Relaxed structures from a DFT study of an O vacancy near the interface of amorphous Al2O3 on monolayer MoS2

They can include metastable forms and reference structures, such as a clean host or a free molecule. Learned potentials proposed many of the starting structures, and made any amorphous part.

A periodic cell (Al60H8Mo16O93S32, charge +1, net moment 1 μB), relaxed in HSE06+D3(BJ):
209
Lattice="12.6898 0 0 0 10.9897 0 0 0 19.6064" pbc="T T T"
S 3.565 1.736 1.492
S 6.733 1.733 1.489
S 9.904 1.732 1.501
S 1.963 4.486 1.5
S 5.147 4.477 1.489
S 8.318 4.478 1.492
S 11.491 4.482 1.491
S 0.389 7.229 1.461
S 3.558 7.219 1.459
S 6.731 7.222 1.494
S 9.897 7.234 1.496
S 1.986 9.972 1.5
S 5.158 9.974 1.483
S 8.319 9.971 1.496
S 11.454 9.973 1.512
S 0.363 1.752 1.556
Mo 1.98 0.828 3.034
Mo 5.146 0.818 3.024
Mo 8.311 0.814 3.03
Mo 3.563 3.567 3.03
Mo 6.731 3.562 3.031
Mo 9.905 3.573 3.032
Mo 1.974 6.328 3.012
Mo 5.14 6.306 3.033
Mo 8.317 6.305 3.031
Mo 11.494 6.316 3.024
Mo 3.572 9.041 3.012
Mo 0.372 9.051 3.015
Mo 6.734 9.058 3.03
Mo 9.895 9.058 3.048
Mo 11.481 0.81 3.05
Mo 0.377 3.587 3.06
S 1.97 9.957 4.522
S 0.388 1.739 4.583
S 3.567 1.734 4.562
S 6.726 1.731 4.569
S 9.894 1.74 4.563
S 1.981 4.504 4.57
S 5.144 4.476 4.57
S 8.316 4.476 4.572
S 11.479 4.508 4.569
S 0.391 7.23 4.559
S 3.555 7.226 4.564
S 6.728 7.223 4.568
S 9.907 7.219 4.569
S 5.141 9.972 4.559
S 8.307 9.976 4.58
S 11.493 9.964 4.579
H 2.004 10.584 6.578
H 8.415 6.89 6.78
H 9.011 1.653 6.925
O 11.517 3.431 7.317
H 3.256 2.283 7.359
O 2.295 2.584 7.41
O 2.284 10.826 7.47
O 8.576 6.83 7.728
O 10.627 9.052 7.729
O 12.379 0.589 7.848
O 9.458 1.526 7.761
O 11.718 6.456 7.751
O 4.778 2.027 7.857
O 0.784 8.804 7.914
O 6.699 4.523 8.032
Al 11.214 1.946 8.077
O 3.907 4.738 8.204
Al 12.09 4.765 8.21
O 1.146 5.263 8.172
Al 10.305 7.448 8.214
Al 1.367 1.265 8.255
Al 12.054 9.819 8.268
Al 0.794 7.049 8.359
O 2.776 7.505 8.4
O 4.657 9.891 8.365
Al 5.318 3.586 8.465
Al 2.517 9.298 8.465
Al 2.268 3.975 8.565
Al 7.168 6.039 8.619
O 5.652 7.081 8.595
Al 5.248 0.582 8.704
Al 4.006 6.355 8.867
O 6.913 1.075 9.16
O 0.613 2.702 9.31
Al 5.595 8.709 9.289
Al 8.679 1.394 9.38
O 2.39 1.003 9.671
O 10.781 1.908 9.814
O 11.655 4.663 9.938
O 10.145 7.096 9.91
O 0.228 7.241 10.048
O 12.109 9.928 10.068
O 9.411 10.948 10.127
O 2.771 3.657 10.245
O 6.947 9.34 10.187
O 2.218 9.55 10.245
O 5.402 3.412 10.278
O 7.592 6.199 10.338
O 4.919 0.468 10.522
O 8.152 2.563 10.605
Al 1.76 2.306 10.717
Al 11.916 3.026 10.74
O 3.767 6.102 10.654
Al 11.134 0.25 10.801
Al 6.373 1.894 10.839
Al 11.559 6.254 10.773
O 4.691 8.6 10.79
Al 3.174 0.005 10.916
Al 0.564 8.772 10.934
Al 8.295 10.039 11.068
Al 4.09 4.317 11.221
Al 8.981 7.088 11.313
O 12.523 1.199 11.442
Al 3.418 7.67 11.545
Al 5.727 9.989 11.604
Al 6.822 5.648 11.806
O 9.218 8.772 11.836
O 7.164 0.198 11.922
O 0.703 3.251 11.931
Al 8.946 3.127 12.026
O 2.5 1.284 12.12
O 10.677 3.442 12.109
O 10.242 6.134 12.105
O 1.77 7.959 12.104
O 12.589 5.672 12.316
O 12.083 8.399 12.377
O 5.32 4.993 12.481
O 4.033 10.238 12.5
O 10.584 10.79 12.518
O 6.037 2.272 12.58
O 7.774 4.327 12.582
O 3.092 4.129 12.844
O 7.744 6.809 12.758
Al 0.733 1.596 12.949
Al 10.996 4.913 13.124
O 6.331 9.084 13.052
Al 10.578 9.071 13.06
O 8.844 1.847 13.211
Al 1.084 4.466 13.173
Al 0.553 7.154 13.157
O 4.069 7.36 13.23
Al 7.15 1.201 13.581
Al 6.336 3.73 13.599
Al 3.125 0.238 13.663
Al 10.327 1.059 13.692
Al 3.609 5.718 13.652
O 1.367 0.142 13.892
O 1.812 5.96 13.934
Al 4.806 8.837 13.914
O 11.97 1.597 14.134
Al 8.137 5.762 14.093
O 1.421 2.945 14.326
O 9.629 4.836 14.328
O 12.187 4.444 14.427
O 9.455 8.506 14.469
O 3.837 1.577 14.628
Al 3.146 3.221 14.571
Al 7.424 9.117 14.625
O 6.635 5.1 14.726
O 12.3 7.151 14.722
O 6.833 2.535 14.835
O 6.948 10.88 14.761
O 11.627 9.776 14.907
O 3.656 9.874 14.881
Al 0.184 0 15.145
O 3.994 4.772 15.088
O 9.726 0.456 15.194
O 5.871 8.352 15.298
Al 12.514 2.871 15.447
O 8.261 6.548 15.821
Al 12.547 5.699 15.856
Al 9.869 7.214 15.91
Al 9.835 4.345 16.037
Al 12.454 8.393 16.014
Al 10.007 9.834 15.99
O 1.051 9.628 16.17
O 0.417 1.338 16.327
O 10.744 2.846 16.256
O 8.223 9.542 16.343
Al 4.095 1.406 16.404
O 10.814 5.755 16.447
Al 2.778 9.647 16.351
Al 7.005 5.322 16.464
Al 6.958 2.621 16.604
O 3.268 2.996 16.6
O 0.546 4.187 16.616
Al 7.047 10.903 16.606
Al 9.806 1.4 16.675
O 8.276 4.051 16.765
Al 4.456 4.876 16.813
O 10.813 8.385 16.784
O 5.718 1.18 16.901
O 0.728 6.996 16.898
Al 5.285 8.047 16.891
O 8.121 1.348 17.144
O 5.872 3.933 17.12
O 5.578 6.338 17.107
O 3.447 8.167 17.104
O 2.938 0.254 17.172
O 10.548 0.007 17.448
Al 1.986 3.832 17.48
O 5.914 9.56 17.64
Al 1.339 0.868 17.719
O 2.938 5.324 17.716
Al 2.222 6.987 17.821
H 11.309 10.864 18.04
H 5.56 9.89 18.472
O 1.63 2.459 18.561
O 0.306 10.884 18.671
H 0.606 10.17 19.231
H 1.109 2.514 19.38

A periodic cell (Al60H8Mo16O93S32), relaxed in HSE06+D3(BJ):
209
Lattice="12.6898 0 0 0 10.9897 0 0 0 19.6064" pbc="T T T"
S 0.422 7.234 1.542
S 3.601 1.74 1.555
S 6.765 1.739 1.558
S 9.934 1.738 1.565
S 0.394 1.751 1.618
S 2.001 4.486 1.567
S 5.181 4.484 1.557
S 8.35 4.486 1.557
S 11.527 4.487 1.554
S 3.605 7.226 1.554
S 6.765 7.231 1.565
S 9.928 7.242 1.557
S 2.025 9.972 1.569
S 5.187 9.977 1.56
S 8.349 9.978 1.563
S 11.495 9.98 1.572
Mo 2.013 0.829 3.093
Mo 5.18 0.822 3.096
Mo 8.345 0.821 3.098
Mo 11.512 0.815 3.113
Mo 0.415 3.589 3.121
Mo 3.595 3.569 3.097
Mo 6.765 3.569 3.099
Mo 9.94 3.579 3.096
Mo 2.01 6.323 3.089
Mo 5.18 6.309 3.101
Mo 8.352 6.314 3.096
Mo 11.525 6.323 3.082
Mo 0.407 9.06 3.083
Mo 3.608 9.051 3.096
Mo 6.77 9.064 3.103
Mo 9.93 9.067 3.111
S 0.42 1.741 4.643
S 3.597 1.735 4.626
S 6.761 1.739 4.638
S 9.929 1.748 4.631
S 2.014 4.501 4.639
S 5.178 4.477 4.639
S 8.352 4.483 4.638
S 11.517 4.516 4.626
S 0.42 7.234 4.623
S 3.594 7.225 4.638
S 6.767 7.229 4.638
S 9.943 7.229 4.63
S 2 9.965 4.59
S 5.181 9.982 4.638
S 8.348 9.984 4.648
S 11.525 9.972 4.643
H 1.962 10.628 6.604
H 8.329 6.976 6.79
H 9.029 1.978 7.078
H 3.209 2.316 7.342
O 11.395 3.496 7.332
O 2.244 2.621 7.379
O 2.261 10.889 7.483
O 11.656 6.554 7.703
O 8.517 6.879 7.73
O 10.563 9.118 7.67
O 12.341 0.632 7.843
O 4.717 2.037 7.793
O 9.442 1.639 7.872
O 0.75 8.874 7.871
O 6.63 4.557 8.019
O 3.85 4.78 8.125
Al 12.016 4.867 8.136
O 1.079 5.327 8.075
Al 1.329 1.306 8.249
Al 11.236 2.018 8.171
Al 10.241 7.527 8.2
Al 12.001 9.858 8.235
Al 0.769 7.124 8.314
O 2.727 7.561 8.335
Al 5.246 3.599 8.425
O 4.548 9.894 8.432
Al 2.203 4.043 8.496
Al 2.506 9.361 8.485
Al 7.115 6.066 8.624
O 5.61 7.129 8.592
Al 5.161 0.611 8.705
Al 3.955 6.403 8.79
O 6.828 1.079 9.134
O 0.503 2.76 9.228
Al 8.544 1.401 9.413
Al 5.512 8.723 9.371
O 2.35 1.1 9.682
O 10.864 1.92 9.926
O 11.578 4.807 9.864
O 10.107 7.193 9.901
O 0.233 7.298 10.012
O 12.026 9.899 10.018
O 9.358 0.033 10.169
O 5.262 3.386 10.215
O 2.639 3.752 10.178
O 6.87 9.358 10.239
O 2.149 9.648 10.243
O 7.592 6.18 10.323
O 4.855 0.541 10.507
O 3.71 6.145 10.544
O 8.028 2.57 10.646
Al 1.626 2.383 10.672
Al 11.799 3.247 10.681
Al 11.214 0.284 10.813
Al 11.531 6.379 10.754
Al 3.124 0.134 10.948
Al 6.211 1.919 10.878
O 4.638 8.557 10.884
Al 0.578 8.833 10.91
Al 4.003 4.439 11.138
Al 8.22 10.098 11.082
Al 8.938 7.125 11.317
O 0.126 0.951 11.398
Al 3.425 7.542 11.648
Al 5.625 9.959 11.723
O 0.51 3.25 11.848
Al 6.845 5.594 11.801
O 9.16 8.823 11.824
O 7.052 0.197 11.976
O 10.573 3.512 12.029
Al 8.853 3.118 12.071
O 10.247 6.215 12.104
O 1.761 7.919 12.135
O 2.605 1.659 12.16
O 5.327 4.957 12.314
O 12.574 5.69 12.254
O 12.056 8.414 12.319
O 3.905 10.335 12.4
O 10.638 10.821 12.496
O 5.867 2.29 12.637
O 7.725 4.309 12.682
O 2.893 4.37 12.667
O 7.755 6.787 12.737
Al 0.76 1.545 12.919
Al 10.542 9.103 12.994
Al 1.024 4.429 13.102
Al 10.964 4.921 13.084
Al 0.46 7.16 13.124
O 8.833 1.797 13.205
O 6.224 9.039 13.15
O 4.026 7.132 13.32
Al 7.089 1.257 13.61
Al 3.211 2.733 13.648
Al 10.329 1.043 13.704
Al 6.072 3.825 13.723
O 1.417 0.033 13.789
Al 3.154 10.845 13.837
O 12.008 1.542 14.089
Al 3.419 5.606 14.084
Al 8.142 5.71 14.087
O 1.565 5.877 14.141
Al 4.939 8.411 14.136
O 1.477 2.852 14.151
O 12.197 4.341 14.309
O 9.661 4.774 14.299
O 9.483 8.653 14.444
O 3.781 1.293 14.619
O 4.305 3.943 14.57
O 12.094 7.14 14.661
Al 7.527 9.149 14.725
O 6.87 2.609 14.819
O 6.59 5.252 14.785
O 6.986 10.903 14.78
O 3.691 9.521 14.89
O 11.732 9.748 14.93
Al 0.276 10.944 15.102
O 9.799 0.427 15.21
Al 12.582 2.818 15.381
O 6.077 8.247 15.45
Al 0.052 5.628 15.652
O 8.506 6.544 15.697
Al 10.157 7.117 15.745
Al 9.904 4.345 16.029
Al 12.562 8.361 15.978
Al 10.068 9.792 16.006
O 10.805 2.817 16.225
O 1.174 9.604 16.188
O 0.528 1.286 16.26
Al 4.133 1.379 16.362
Al 4.294 4.397 16.419
O 11.021 5.658 16.396
O 8.283 9.617 16.405
O 0.66 4.102 16.493
Al 2.91 9.505 16.46
Al 7.11 0.01 16.619
Al 7.009 2.743 16.578
Al 7.086 5.481 16.555
O 1.017 6.959 16.582
Al 9.863 1.39 16.672
Al 2.774 6.573 16.711
O 3.346 2.879 16.776
O 8.329 4.118 16.77
O 10.92 8.333 16.76
O 5.77 1.278 16.873
O 5.879 4.076 17.021
O 8.177 1.439 17.129
Al 5.617 8.066 17.13
O 3.05 0.155 17.178
O 3.696 8.092 17.187
Al 1.998 3.73 17.521
O 10.592 10.987 17.475
O 6.335 6.632 17.631
Al 1.415 0.765 17.664
O 3.009 5.147 17.734
O 5.994 9.758 17.67
H 11.369 10.871 18.045
H 5.482 10.191 18.355
O 1.561 2.348 18.561
O 0.392 10.837 18.697
H 0.606 9.973 19.039
H 0.995 2.358 19.349

A periodic cell (Al120H16Mo32O187S64, charge +2), relaxed in HSE06+D3(BJ):
419
Lattice="12.6898 10.9897 0 -12.6898 10.9897 0 0 0 19.6064" pbc="T T T"
S -4.418 4.501 1.537
S -1.239 4.5 1.531
S 1.926 4.498 1.544
S 5.11 4.487 1.531
S 3.523 7.238 1.521
S 6.698 7.24 1.534
S -2.837 7.255 1.542
S 0.345 7.25 1.524
S -7.573 9.983 1.549
S 5.117 9.995 1.53
S 8.282 9.991 1.536
S -9.158 12.733 1.539
S -5.992 12.734 1.54
S 6.691 12.747 1.535
S 9.863 12.74 1.54
S 3.524 12.75 1.548
S -4.404 15.481 1.537
S 5.101 15.488 1.548
S -2.824 18.24 1.541
S 0.356 18.231 1.536
S 3.53 18.224 1.549
S 0.326 1.764 1.594
S -6.001 7.242 1.553
S -10.733 9.978 1.563
S -4.412 9.988 1.552
S -1.268 9.998 1.563
S 1.946 9.995 1.562
S 11.426 9.988 1.556
S -2.822 12.738 1.558
S 0.324 12.759 1.617
S -1.226 15.487 1.55
S 1.926 15.486 1.578
Mo -2.825 3.592 3.072
Mo 0.339 3.6 3.098
Mo 3.522 3.579 3.072
Mo -4.413 6.325 3.081
Mo -1.239 6.332 3.062
Mo 1.934 6.335 3.066
Mo 5.106 6.319 3.065
Mo -9.152 9.061 3.089
Mo -5.991 9.074 3.093
Mo -2.831 9.078 3.099
Mo 0.332 9.072 3.073
Mo 3.538 9.063 3.065
Mo 6.697 9.076 3.071
Mo 9.858 9.079 3.09
Mo -10.749 11.831 3.077
Mo -7.579 11.822 3.08
Mo -4.416 11.821 3.086
Mo -1.249 11.817 3.111
Mo 1.943 11.835 3.09
Mo 5.109 11.824 3.073
Mo 8.272 11.822 3.071
Mo 11.441 11.817 3.089
Mo -5.995 14.568 3.075
Mo -2.821 14.581 3.085
Mo 0.343 14.59 3.127
Mo 3.523 14.571 3.097
Mo 6.691 14.572 3.083
Mo -4.409 17.313 3.071
Mo -1.234 17.324 3.074
Mo 1.939 17.324 3.09
Mo 5.107 17.311 3.094
Mo 0.334 20.061 3.074
S 0.347 1.756 4.623
S -4.408 4.493 4.62
S -1.249 4.524 4.608
S 1.94 4.512 4.615
S 5.106 4.493 4.611
S -5.993 7.239 4.629
S -2.818 7.237 4.614
S 0.347 7.241 4.606
S 3.525 7.237 4.605
S 6.69 7.24 4.605
S -10.764 9.981 4.58
S -7.578 9.995 4.628
S -4.413 9.995 4.637
S -1.237 9.981 4.636
S 1.935 9.972 4.575
S 5.112 9.989 4.608
S 8.271 9.995 4.621
S 11.449 9.989 4.625
S -9.163 12.739 4.607
S -6 12.743 4.622
S 0.352 12.74 4.646
S 3.536 12.732 4.618
S 6.692 12.737 4.617
S 9.856 12.749 4.603
S -2.837 12.751 4.621
S -4.413 15.487 4.618
S -1.251 15.521 4.624
S 1.945 15.503 4.646
S 5.112 15.48 4.633
S -2.824 18.233 4.612
S 0.346 18.239 4.619
S 3.525 18.228 4.635
H -10.724 10.62 6.609
H 2.037 10.587 6.6
H -4.268 6.926 6.795
H -4.29 17.904 6.773
H 8.962 12.698 6.969
H -3.519 12.853 7.022
O -1.175 3.463 7.329
H 3.259 13.283 7.349
O -1.242 14.454 7.328
O 2.298 2.605 7.407
H -9.437 13.28 7.356
O 2.289 13.579 7.386
O 2.322 10.837 7.488
O -10.405 10.877 7.483
O -4.106 6.834 7.741
O -2.05 9.035 7.682
O -1.002 17.536 7.691
O -4.123 17.861 7.721
O -2.084 20.125 7.714
O -0.949 6.466 7.775
O -3.137 12.548 7.846
O 9.427 12.578 7.796
O 4.767 13.015 7.792
O -0.322 0.637 7.852
O 0.816 8.807 7.898
O -0.28 11.566 7.857
O -7.904 13.019 7.852
O 0.777 19.862 7.898
O -5.967 15.527 8.034
O 6.673 15.533 8.008
Al -1.498 1.982 8.088
Al -0.647 15.845 8.114
O 3.888 15.758 8.118
O 1.107 16.3 8.077
Al -0.576 4.777 8.236
O 3.943 4.755 8.19
O 1.171 5.281 8.161
Al -2.374 7.447 8.225
Al -0.628 9.801 8.242
Al 1.392 12.248 8.243
Al -1.353 12.98 8.19
Al -2.408 18.521 8.19
Al 1.357 1.302 8.277
Al 0.797 18.103 8.307
O 2.755 18.538 8.311
Al -0.644 20.861 8.27
Al 0.817 7.062 8.371
O 2.806 7.52 8.435
O -8.103 9.877 8.441
O 4.668 9.902 8.373
Al 5.292 14.58 8.414
Al 2.298 4.002 8.542
Al -10.156 9.347 8.478
Al 2.545 9.312 8.489
Al -7.345 14.575 8.451
Al 2.247 15.021 8.474
Al -5.526 6.045 8.618
O -7.04 7.108 8.589
O 5.676 7.105 8.597
Al -5.508 17.048 8.623
Al -7.477 11.567 8.72
Al 5.251 11.598 8.692
Al 3.987 17.387 8.769
Al 4.041 6.369 8.869
O -5.79 11.995 9.136
O 6.898 12.12 9.164
O 0.514 13.696 9.222
O 0.612 2.732 9.315
Al 5.607 8.731 9.305
Al -7.132 8.699 9.365
Al -4.052 12.313 9.364
Al 8.651 12.45 9.424
O -10.296 12.026 9.688
O 2.402 12.067 9.686
O -1.92 1.946 9.825
O -1.089 15.78 9.846
O -2.516 7.108 9.924
O -1.792 12.879 9.944
O -2.565 18.182 9.89
O -1.009 4.689 9.963
O -0.607 9.854 10.029
O 0.234 18.279 10.002
O 0.287 7.247 10.069
O -3.255 10.947 10.142
O -0.592 20.949 10.066
O 2.792 3.682 10.212
O -5.767 9.312 10.243
O 6.944 9.374 10.206
O 2.216 9.626 10.243
O 9.388 11.009 10.165
O 5.298 14.38 10.208
O 2.66 14.715 10.161
O -5.058 6.162 10.323
O -10.492 9.588 10.257
O -7.254 14.386 10.267
O -5.087 17.198 10.345
O -7.77 11.505 10.533
O 4.913 11.487 10.504
O 3.716 17.143 10.525
O -4.562 13.492 10.587
Al 1.768 2.354 10.72
O 3.837 6.086 10.658
Al 1.652 13.341 10.656
O 8.099 13.602 10.663
Al -0.855 14.226 10.668
Al -1.148 17.351 10.735
Al -0.779 3.045 10.757
Al -1.093 6.285 10.79
O 4.711 8.594 10.81
Al -1.425 11.23 10.811
Al 11.125 11.268 10.807
O -8.013 8.557 10.88
Al 0.616 8.805 10.932
Al 3.179 11.088 10.932
Al -6.345 12.834 10.854
Al 6.295 12.934 10.857
Al 0.593 19.792 10.916
Al -9.518 11.039 10.952
Al -4.391 10.031 11.062
Al 8.266 10.099 11.095
Al 4.019 15.434 11.105
Al 4.139 4.302 11.171
Al -3.697 7.07 11.323
Al -3.723 18.131 11.304
O -0.173 1.224 11.442
O 0.176 11.905 11.393
Al 3.485 7.631 11.576
Al 5.697 10.016 11.633
Al 3.429 18.553 11.622
Al -6.992 9.927 11.713
Al -5.837 5.6 11.789
O -3.464 8.767 11.83
O 9.19 8.819 11.847
O 0.543 14.217 11.836
Al -5.822 16.617 11.819
O 0.703 3.275 11.936
O 7.116 11.231 11.942
O -5.539 11.125 11.975
Al -3.754 14.071 11.991
O -2.063 14.513 12.031
O -2.028 3.451 12.118
O -2.399 6.165 12.127
O 1.847 7.965 12.111
O -10.198 12.344 12.142
Al 8.913 14.135 12.098
O -2.439 17.201 12.083
O 1.761 18.893 12.123
O 2.658 12.61 12.175
O -0.112 16.678 12.246
O -0.062 5.682 12.342
O 5.325 15.968 12.297
O -0.619 19.406 12.331
O -0.544 8.391 12.381
O 3.973 10.288 12.427
O 5.361 4.972 12.5
O -8.684 10.298 12.468
O -2.015 10.774 12.496
O 10.612 10.808 12.529
O -6.627 13.246 12.61
O 5.893 13.274 12.612
O -4.879 15.293 12.569
O 2.888 15.375 12.632
O -4.965 4.306 12.689
O -4.912 6.771 12.741
O 3.165 4.057 12.752
O 7.758 6.809 12.768
Al 0.756 1.579 12.937
Al 0.778 12.526 12.909
Al -2.086 9.041 13.002
Al -2.118 20.085 13.041
Al -1.686 4.91 13.131
Al 0.633 7.151 13.148
O 6.341 9.109 13.076
Al 1.026 15.423 13.086
Al -1.706 15.937 13.076
Al 0.472 18.147 13.131
Al 1.074 4.465 13.194
O 4.162 7.262 13.247
O -6.428 9.004 13.158
O -3.792 12.793 13.18
O 8.846 12.812 13.229
O 3.993 18.194 13.323
Al 3.728 5.595 13.618
Al -5.496 12.154 13.598
Al 7.114 12.258 13.592
Al 3.215 13.729 13.616
Al -6.273 14.708 13.626
Al -9.543 11.111 13.74
Al -2.317 12.002 13.685
Al 10.348 12.059 13.709
Al 6.078 14.791 13.682
Al 3.176 10.917 13.807
O 1.438 11.018 13.785
O 1.93 5.904 13.909
O -11.303 11.097 13.877
Al 4.976 8.614 14.008
Al 3.414 16.624 13.993
O -0.681 1.603 14.143
Al -4.591 5.68 14.089
Al -7.862 8.586 14.091
O -0.654 12.513 14.081
O 1.488 13.846 14.13
Al -4.498 16.811 14.135
O 1.569 16.87 14.126
O 1.477 2.937 14.316
Al 3.218 3.091 14.288
O -3.045 4.778 14.315
O -0.495 15.333 14.307
O -3.002 15.886 14.323
O -0.46 4.433 14.431
O -3.132 8.526 14.457
O 9.463 8.587 14.47
O 4.334 14.887 14.476
O -0.246 7.132 14.74
Al -5.256 9.076 14.694
Al 7.552 9.176 14.678
O 3.766 12.328 14.653
O -8.86 12.487 14.712
O -5.979 16.095 14.75
O -0.581 18.143 14.66
O -5.683 10.853 14.788
O 6.984 10.911 14.764
O -5.753 13.511 14.838
O 6.86 13.585 14.821
O 6.539 16.202 14.784
O 3.743 9.609 14.905
O -9.037 9.739 14.89
O -0.975 9.762 14.94
O -0.988 20.754 14.929
O 4.069 4.552 15.037
Al 0.281 10.948 15.083
Al -12.451 10.981 15.164
O -2.911 11.415 15.184
O 9.802 11.436 15.22
O -6.76 8.305 15.445
O 6.061 8.257 15.352
Al -0.052 13.818 15.368
Al -0.135 2.855 15.454
Al 0.078 16.643 15.648
O -4.349 6.549 15.715
O 3.636 16.863 15.792
O -4.273 17.538 15.848
Al -2.579 18.101 15.83
Al -0.124 5.665 15.856
Al -2.775 7.214 15.865
Al -2.847 4.349 16.034
Al -0.189 8.406 15.998
Al -2.62 9.807 15.973
Al 10.06 9.81 16.026
Al -2.701 15.307 16.012
Al -0.149 19.368 15.985
O 1.176 9.559 16.122
O 0.538 12.273 16.246
O -1.832 13.781 16.201
Al 4.399 15.331 16.236
O 1.119 20.65 16.238
O 0.49 1.338 16.331
O -1.903 2.858 16.273
O -1.831 5.748 16.417
O -4.396 9.509 16.351
Al -9.824 9.593 16.439
Al 2.879 9.619 16.412
O 8.263 9.621 16.396
Al 4.1 12.44 16.403
O -1.663 16.661 16.421
Al -8.51 12.396 16.488
O 0.694 15.112 16.465
Al -5.565 16.288 16.489
O 0.637 4.178 16.611
Al -5.668 5.471 16.566
Al -5.555 10.892 16.64
Al 7.093 10.998 16.592
Al -5.593 13.587 16.605
Al 7.01 13.716 16.578
O 0.967 18.003 16.601
Al -2.781 12.363 16.66
Al 9.854 12.392 16.688
O -4.268 15.018 16.734
O -4.397 4.119 16.782
Al 4.535 4.636 16.801
O -1.813 8.352 16.773
O 3.353 14.001 16.818
O -1.793 19.34 16.78
Al 5.433 7.98 16.941
O -6.866 12.186 16.9
O 5.745 12.224 16.881
O -9.195 13.98 16.897
O 0.757 6.971 16.957
O 5.875 15.026 17.035
O 5.613 6.257 17.097
Al -7.173 8.062 17.125
O 8.161 12.416 17.128
Al 2.641 17.633 17.077
O 3.529 8.119 17.168
O -9.078 8.187 17.233
O -9.673 11.22 17.219
O 3.004 11.215 17.187
O -4.457 12.314 17.159
O -6.638 14.896 17.163
Al 2.373 6.841 17.409
O -2.065 10.962 17.434
Al 2.043 3.75 17.516
O 10.583 10.997 17.482
O -6.471 6.613 17.607
O 5.906 9.551 17.645
Al 1.983 14.843 17.612
O 3.008 5.277 17.695
O -6.649 9.699 17.717
Al -11.311 11.783 17.724
Al 1.378 11.832 17.695
H -1.3 10.806 18.015
H 11.343 10.875 18.077
O 2.642 16.309 18.176
H 5.561 9.871 18.483
H -7.082 10.116 18.465
O 1.596 2.401 18.582
O 0.366 10.78 18.59
O 1.529 13.395 18.574
O -12.358 10.878 18.732
H 0.575 21.051 19.161
H 1.012 2.445 19.359
H 0.64 10.272 19.351
H 0.985 13.415 19.378
